With r2SCAN, we obtain for Te replacing Pt at the peak of the γ-surface path for a 1/6[11-2] displacement on (111) in Pt [Fm-3m] a Bader charge of Te (on the site nearest the fault plane) of 0.82 e, a distance from Te to its nearest atom (on the site nearest the fault plane) of 2.795 Å, a Bader charge of Te (far from the fault) of 0.84 e, a distance from Te to its nearest atom (far from the fault) of 2.81 Å and a relaxation volume (far from the fault) of 6.0 Å³.

Calculations on Te substituting for N at the I2 intrinsic stacking fault on (0001) in GaN [P6_3mc] (charge state +1) with r2SCAN yield a Bader charge of Te (on the site nearest the fault plane) of -0.66 e, a distance from Te to its nearest atom (on the site nearest the fault plane) of 2.42 Å, a Bader charge of Te (far from the fault) of -0.68 e and a distance from Te to its nearest atom (far from the fault) of 2.426 Å.

With r2SCAN on r2SCAN+rVV10 geometries, we obtain for a Te atom (bonded to 2 C) of gaseous diethyltellurium (TeEt2) (free molecule) a Bader charge of Te (ground state) of 0.33 e and a Bader charge of Te (with the core hole, counting its charge) of 0.47 e.

Calculations on Te replacing Au at the peak of the γ-surface path for a 1/6[11-2] displacement on (111) in Au [Fm-3m] with r2SCAN yield a Bader charge of Te (on the site nearest the fault plane) of 0.36 e, a distance from Te to its nearest atom (on the site nearest the fault plane) of 2.878 Å, a Bader charge of Te (far from the fault) of 0.38 e, a distance from Te to its nearest atom (far from the fault) of 2.973 Å and a relaxation volume (far from the fault) of 9.5 Å³.